Ge (Fd-3m) doped with 1.56 at.% substitutional Mg (6.8×10²⁰ cm⁻³), neutral dopants arranged periodically, fixed undoped r2SCAN cell, without spin-orbit interaction, Ec evaluated at L
functional: TASK on r2SCAN geometries
remark: the same calculation in HSE06 missed its lab check; the band is ill-defined at some k-points; the Fermi level is uncertain
increase in the optical absorption threshold energy: 0.752 eV

GaAlAs2 (P-4m2) with S on 3.12% of the As sites (6.8×10²⁰ cm⁻³), ordered alloy, periodic array of neutral dopants, at the undoped r2SCAN lattice, no spin-orbit coupling
functional: LAK on r2SCAN geometries
remark: the same calculation in HSE06 missed its lab check
shift of the absorption onset to higher energy on filling the rigid bands of the undoped host with as many electrons: 0.254 eV
electron optical mass (pristine host, rigid-band model, same carrier concentration): 0.354 m_e
unscreened Drude plasma frequency of the pure host with equivalent rigid-band electron doping: 1.63 eV

Mn-doped InP (F-43m, 6.1×10²⁰ cm⁻³, 3.12% of In sites substituted), neutral dopants repeated periodically, r2SCAN-rVV10 lattice constants of the undoped host, site symmetry -43m, SOC neglected
functional: TASK on r2SCAN geometries
remark: the same calculation in HSE06 missed its lab check
increase in the optical absorption threshold energy: 0.136 eV
optical effective mass of holes m*_opt: 0.547 m_e
unscreened free-carrier plasma energy: 1.24 eV

N-doped ZnTe (F-43m, 2.8×10²⁰ cm⁻³, 1.56% of Te sites substituted), periodic dopant array, charge state q = 0, cell fixed to the undoped r2SCAN+rVV10 lattice, no SOC
functional: LAK on r2SCAN geometries
remark: the same calculation in HSE06 missed its lab check
rigid-band blue shift of the absorption edge of the undoped host at the same hole density: 0.192 eV
m_opt (pristine host, rigid-band model, equal hole density): 0.517 m_e
rigid-band unscreened plasma energy of the pristine host at equal hole density: 0.861 eV

C-doped GaAlAs2 (P-4m2, 3.12% of As sites substituted, 6.8×10²⁰ cm⁻³), neutral dopants arranged periodically in an ordered alloy, fixed undoped r2SCAN cell, without spin-orbit interaction
functional: LAK on r2SCAN geometries
remark: the same calculation in HSE06 missed its lab check
increase in the optical absorption threshold energy: 0.111 eV
optical effective mass of holes m*_opt: 0.514 m_e
unscreened free-carrier plasma energy: 1.35 eV

S-doped GaAlAs2 (P-4m2, 1.56% of As sites substituted, 3.4×10²⁰ cm⁻³), neutral dopants arranged periodically in an ordered alloy, fixed undoped r2SCAN cell, without spin-orbit interaction
functional: r²SCAN
remark: the same calculation in HSE06 missed its lab check; the sampled k-points may miss some valleys
increase in the absorption threshold energy on adding the same number of electrons to the undoped host in jellium: 0.309 eV
electron optical effective mass (undoped host, same electron concentration, jellium background): 0.276 m_e
unscreened free-carrier plasma energy of the undoped crystal with as many electrons and a uniform neutralising background: 1.31 eV

H-doped ZnO (P63mc, 1.39% of O sites substituted, 5.9×10²⁰ cm⁻³), periodically doped with neutral impurities, r2SCAN cell parameters from before doping, excluding SOC
functional: LAK on r2SCAN geometries
remark: the same calculation in HSE06 missed its lab check
shift of the absorption onset to higher energy on filling the rigid bands of the undoped host with as many electrons: 0.923 eV
electron optical mass (pristine host, rigid-band model, same carrier concentration): 0.398 m_e
unscreened Drude plasma frequency of the pure host with equivalent rigid-band electron doping: 1.43 eV

Re-substituted β-Ga2O3 (C2/m, Re on Ga sites, Re/(Re+Ga) = 4.17 at.%, 1.6×10²¹ cm⁻³), dopants: neutral and periodic, site neighbors: 6 O, lattice: undoped r2SCAN, site symmetry: m, SOC: off
functional: LAK on r2SCAN geometries
remark: the same calculation in HSE06 missed its lab check; dopant states pin the Fermi level, so the carrier count is an estimate
shift of the absorption onset to higher energy on filling the rigid bands of the undoped host with as many electrons: 0.540 eV
electron optical mass (pristine host, rigid-band model, same carrier concentration): 0.347 m_e
unscreened Drude plasma frequency of the pure host with equivalent rigid-band electron doping: 1.09 eV

bulk ZnTe (F-43m) in which I substitutes for 6.25% of the Te (N_I = 1.1×10²¹ cm⁻³), periodic dopant array, charge state q = 0, cell fixed to the undoped r2SCAN+rVV10 lattice, no SOC
functional: HSE06 on r2SCAN geometries
remark: this method missed its lab check; the sampled k-points may miss some valleys
increase in the absorption threshold energy on adding the same number of electrons to the undoped host in jellium: 0.785 eV
electron optical effective mass (undoped host, same electron concentration, jellium background): 0.275 m_e
unscreened free-carrier plasma energy of the undoped crystal with as many electrons and a uniform neutralising background: 2.36 eV

orthorhombic Pmc2₁ MgZnO2 with Nb at 1.3×10²¹ cm⁻³ on 6.25% of Zn sites, neutral dopants arranged periodically in an ordered alloy, fixed undoped r2SCAN cell, without spin-orbit interaction
functional: LAK on r2SCAN geometries
remark: the same calculation in HSE06 missed its lab check
shift of the absorption onset to higher energy on filling the rigid bands of the undoped host with as many electrons: 1.094 eV
electron optical mass (pristine host, rigid-band model, same carrier concentration): 0.505 m_e
unscreened Drude plasma frequency of the pure host with equivalent rigid-band electron doping: 1.90 eV

InGaZnO4:Ce (R3m, 11.1% substitution on the Zn site, [Ce] = 1.4×10²¹ cm⁻³), crystal with separate Ga and Zn layers, neutral dopants in a periodic supercell, undoped r2SCAN lattice parameters, without SOC
functional: TASK on r2SCAN geometries
remark: the same calculation in HSE06 missed its lab check
shift of the absorption onset to higher energy on filling the rigid bands of the undoped host with as many electrons: 1.265 eV
electron optical mass (pristine host, rigid-band model, same carrier concentration): 0.476 m_e
unscreened Drude plasma frequency of the pure host with equivalent rigid-band electron doping: 1.99 eV

monoclinic Ga2O3 (β phase, C2/m) with a substitutional Ti density of 6.3×10²⁰/cm³ (1.67% of the Ga lattice sites), periodically repeated neutral dopants, site with 6 O neighbors, r2SCAN lattice constants of the pristine host, no SOC
functional: LAK on r2SCAN geometries
remark: the same calculation in HSE06 missed its lab check; dopant states pin the Fermi level, so the carrier count is an estimate
shift of the absorption onset to higher energy on filling the rigid bands of the undoped host with as many electrons: 0.166 eV
electron optical mass (pristine host, rigid-band model, same carrier concentration): 0.291 m_e
unscreened Drude plasma frequency of the pure host with equivalent rigid-band electron doping: 0.459 eV

Be-doped InSb (F-43m, 9.0×10²⁰ cm⁻³, 6.25% of In sites substituted), periodic dopant array, charge state q = 0, cell fixed to the undoped r2SCAN+rVV10 lattice, no SOC
functional: r²SCAN
remark: the same calculation in HSE06 missed its lab check
increase in the optical absorption threshold energy: 0.663 eV
optical effective mass of holes m*_opt: 0.413 m_e
unscreened free-carrier plasma energy: 1.73 eV

bulk ZnSe (F-43m) in which P substitutes for 6.25% of the Se (N_P = 1.4×10²¹ cm⁻³), periodically doped with neutral impurities, r2SCAN cell parameters from before doping, excluding SOC
functional: HSE06 on r2SCAN geometries
remark: this method missed its lab check
increase in the optical absorption threshold energy: 0.323 eV
optical effective mass of holes m*_opt: 0.669 m_e
unscreened free-carrier plasma energy: 1.68 eV

ZnO:Ge (P63mc, [Ge] = 1.2×10²¹ cm⁻³, 2.78% of Zn sites), periodic doping, neutral charge state, lattice vectors held at pristine r2SCAN values, 3m symmetry at the dopant, SOC off
functional: TASK on r2SCAN geometries
remark: the same calculation in HSE06 missed its lab check; another form is close in energy, and other methods may prefer it
shift of the absorption onset to higher energy on filling the rigid bands of the undoped host with as many electrons: 1.836 eV
electron optical mass (pristine host, rigid-band model, same carrier concentration): 0.543 m_e
unscreened Drude plasma frequency of the pure host with equivalent rigid-band electron doping: 2.44 eV

Ge-doped InN (P63mc, 2.78% of In sites substituted, 8.9×10²⁰ cm⁻³), periodically doped with neutral impurities, r2SCAN cell parameters from before doping, excluding SOC
functional: LAK on r2SCAN geometries
remark: the same calculation in HSE06 missed its lab check
shift of the absorption onset to higher energy on filling the rigid bands of the undoped host with as many electrons: 1.673 eV
electron optical mass (pristine host, rigid-band model, same carrier concentration): 0.413 m_e
unscreened Drude plasma frequency of the pure host with equivalent rigid-band electron doping: 1.72 eV

Sb-doped CdTe (F-43m, 4.5×10²⁰ cm⁻³, 3.12% of Te sites substituted), periodic dopant array, charge state q = 0, cell fixed to the undoped r2SCAN+rVV10 lattice, no SOC
functional: r²SCAN
remark: the same calculation in HSE06 missed its lab check
rigid-band blue shift of the absorption edge of the undoped host at the same hole density: 0.247 eV
m_opt (pristine host, rigid-band model, equal hole density): 0.614 m_e
rigid-band unscreened plasma energy of the pristine host at equal hole density: 1.01 eV

CdTe (F-43m) with As on 1.56% of the Te sites (2.3×10²⁰ cm⁻³), periodic array of neutral dopants, at the undoped r2SCAN+rVV10 lattice, no spin-orbit coupling
functional: TASK on r2SCAN geometries
remark: the same calculation in HSE06 missed its lab check
increase in the optical absorption threshold energy: 0.104 eV
optical effective mass of holes m*_opt: 0.657 m_e
unscreened free-carrier plasma energy: 0.688 eV

As-doped ZnTe (F-43m, 2.8×10²⁰ cm⁻³, 1.56% of Te sites substituted), periodic dopant array, charge state q = 0, cell fixed to the undoped r2SCAN+rVV10 lattice, no SOC
functional: r²SCAN
remark: the same calculation in HSE06 missed its lab check
rigid-band blue shift of the absorption edge of the undoped host at the same hole density: 0.198 eV
m_opt (pristine host, rigid-band model, equal hole density): 0.509 m_e
rigid-band unscreened plasma energy of the pristine host at equal hole density: 0.868 eV

Zn2SnO4 (P4122) with Sb replacing 12.5% of the Sn atoms, i.e. 1.5×10²¹ Sb atoms per cm³, periodically doped with neutral impurities, r2SCAN cell parameters from before doping, excluding SOC
functional: TASK on r2SCAN geometries
remark: the same calculation in HSE06 missed its lab check
shift of the absorption onset to higher energy on filling the rigid bands of the undoped host with as many electrons: 1.284 eV
electron optical mass (pristine host, rigid-band model, same carrier concentration): 0.487 m_e
unscreened Drude plasma frequency of the pure host with equivalent rigid-band electron doping: 2.09 eV

In2O3 (Ia-3) with Mo on 3.12% of the In sites (9.5×10²⁰ cm⁻³), periodic array of neutral dopants, site beside 6 O, at the undoped r2SCAN lattice, site symmetry -3, no spin-orbit coupling
functional: LAK on r2SCAN geometries
remark: the same calculation in HSE06 missed its lab check; another form is close in energy, and other methods may prefer it; dopant states pin the Fermi level, so the carrier count is an estimate
shift of the absorption onset to higher energy on filling the rigid bands of the undoped host with as many electrons: 0.358 eV
electron optical mass (pristine host, rigid-band model, same carrier concentration): 0.267 m_e
unscreened Drude plasma frequency of the pure host with equivalent rigid-band electron doping: 0.770 eV

InSb (F-43m) with Ca on 3.12% of the In sites (4.5×10²⁰ cm⁻³), periodic array of neutral dopants, at the undoped r2SCAN+rVV10 lattice, no spin-orbit coupling
functional: r²SCAN
remark: the same calculation in HSE06 missed its lab check
increase in the optical absorption threshold energy: 0.460 eV
optical effective mass of holes m*_opt: 0.431 m_e
unscreened free-carrier plasma energy: 1.20 eV

InN (P63mc) with Sn on 1.39% of the In sites (4.5×10²⁰ cm⁻³), periodic array of neutral dopants, at the undoped r2SCAN lattice, no spin-orbit coupling
functional: TASK on r2SCAN geometries
remark: the same calculation in HSE06 missed its lab check
shift of the absorption onset to higher energy on filling the rigid bands of the undoped host with as many electrons: 1.279 eV
electron optical mass (pristine host, rigid-band model, same carrier concentration): 0.308 m_e
unscreened Drude plasma frequency of the pure host with equivalent rigid-band electron doping: 1.41 eV

Li-doped ZnSe (F-43m, 6.9×10²⁰ cm⁻³, 3.12% of Zn sites substituted), periodically doped with neutral impurities, r2SCAN cell parameters from before doping, excluding SOC
functional: r²SCAN
remark: the same calculation in HSE06 missed its lab check
increase in the optical absorption threshold energy: 0.326 eV
optical effective mass of holes m*_opt: 0.719 m_e
unscreened free-carrier plasma energy: 1.15 eV